r2SCAN meta-GGA run on Th6Mn23-type Co23Hf6 finished: mean on site force constant (Hf) = 133 N/m, mean on site force constant (Co) = 173 N/m
r2SCAN meta-GGA run on CuMnGaSe3 (Cm) finished: mean on site force constant (Cu) = 63 N/m, mean on site force constant (Mn) = 102 N/m, mean on site force constant (Ga) = 144 N/m, mean on site force constant (Se) = 134 N/m
r2SCAN meta-GGA run on CsInP2O7 (P21/c) finished: mean on site force constant (Cs) = 40 N/m, mean on site force constant (In) = 282 N/m, mean on site force constant (P) = 1024 N/m, mean on site force constant (O) = 360 N/m
r2SCAN+rVV10 run on spinel MgY2Te4 finished: mean on site force constant (Y) = 103 N/m, mean on site force constant (Mg) = 70 N/m, mean on site force constant (Te) = 85 N/m
r2SCAN+U run on Ti3Na2Cl8 (C2/m) finished: mean on site force constant (Na) = 28 N/m, mean on site force constant (Ti) = 123 N/m, mean on site force constant (Cl) = 68 N/m
r2SCAN meta-GGA run on Sr4GaRuO8 (Cmmm) finished: mean on site force constant (Sr) = 115 N/m, mean on site force constant (Ga) = 258 N/m, mean on site force constant (Ru) = 607 N/m, mean on site force constant (O) = 168 N/m
r2SCAN+rVV10 run on HgCu2GeTeSe3 (Cm) finished: mean on site force constant (Cu) = 67 N/m, mean on site force constant (Hg) = 64 N/m, mean on site force constant (Ge) = 174 N/m, mean on site force constant (Te) = 135 N/m, mean on site force constant (Se) = 127 N/m
r2SCAN meta-GGA run on GaCoLa3S7 (P6_3) finished: mean on site force constant (La) = 112 N/m, mean on site force constant (Co) = 69 N/m, mean on site force constant (Ga) = 192 N/m, mean on site force constant (S) = 108 N/m
r2SCAN meta-GGA run on CuAg3F8 (R-3m) finished: mean on site force constant (Ag) = 149 N/m, mean on site force constant (Cu) = 345 N/m, mean on site force constant (F) = 91 N/m
r2SCAN meta-GGA run on apatite-type barium bromophosphate finished: mean on site force constant (Ba) = 100 N/m, mean on site force constant (P) = 981 N/m, mean on site force constant (O) = 298 N/m, mean on site force constant (Br) = 63 N/m
r2SCAN+rVV10 run on CuS2O5 (C2/c) finished: mean on site force constant (Cu) = 212 N/m, mean on site force constant (S) = 657 N/m, mean on site force constant (O) = 290 N/m
r2SCAN meta-GGA run on wurtz-stannite HgCu2SiS4 finished: mean on site force constant (Cu) = 60 N/m, mean on site force constant (Hg) = 67 N/m, mean on site force constant (Si) = 274 N/m, mean on site force constant (S) = 161 N/m
r2SCAN+rVV10 run on FeTlSe2 (C2/m) finished: mean on site force constant (Tl) = 20 N/m, mean on site force constant (Fe) = 178 N/m, mean on site force constant (Se) = 104 N/m
r2SCAN meta-GGA run on ZnCdSeS (P3m1) finished: mean on site force constant (Cd) = 99 N/m, mean on site force constant (Zn) = 93 N/m, mean on site force constant (Se) = 124 N/m, mean on site force constant (S) = 138 N/m
r2SCAN+U run on K3CrO4 (Fmm2) finished: mean on site force constant (K) = 47 N/m, mean on site force constant (Cr) = 712 N/m, mean on site force constant (O) = 201 N/m
r2SCAN+U run on V2O3F (Cmcm) finished: mean on site force constant (V) = 392 N/m, mean on site force constant (O) = 229 N/m, mean on site force constant (F) = 129 N/m
r2SCAN meta-GGA run on ErSeO3Cl (Pnma) finished: mean on site force constant (Er) = 224 N/m, mean on site force constant (Se) = 548 N/m, mean on site force constant (Cl) = 57 N/m, mean on site force constant (O) = 244 N/m
r2SCAN meta-GGA run on Fe2C2N3H3F5 (C2/c) finished: mean on site force constant (Fe) = 241 N/m, mean on site force constant (C) = 903 N/m, mean on site force constant (N) = 709 N/m, mean on site force constant (H) = 241 N/m, mean on site force constant (F) = 96 N/m
r2SCAN meta-GGA run on AlBiTeO6 (P312) finished: mean on site force constant (Bi) = 145 N/m, mean on site force constant (Al) = 307 N/m, mean on site force constant (Te) = 767 N/m, mean on site force constant (O) = 234 N/m
r2SCAN meta-GGA run on Y3O3S (R-3) finished: mean on site force constant (Y) = 209 N/m, mean on site force constant (O) = 164 N/m, mean on site force constant (S) = 121 N/m
r2SCAN meta-GGA run on GaPdLi2 (F-43m) finished: mean on site force constant (Li) = 51 N/m, mean on site force constant (Pd) = 82 N/m, mean on site force constant (Ga) = 88 N/m
r2SCAN meta-GGA run on europium thioaluminate (EuAl2S4) (Cccm) finished: mean on site force constant (Eu) = 60 N/m, mean on site force constant (Al) = 212 N/m, mean on site force constant (S) = 146 N/m
r2SCAN+rVV10 run on AlAsO3 (R-3) finished: mean on site force constant (Al) = 344 N/m, mean on site force constant (As) = 388 N/m, mean on site force constant (O) = 269 N/m
r2SCAN meta-GGA run on Pd3Mg2O8 (C2/m) finished: mean on site force constant (Mg) = 145 N/m, mean on site force constant (Pd) = 626 N/m, mean on site force constant (O) = 237 N/m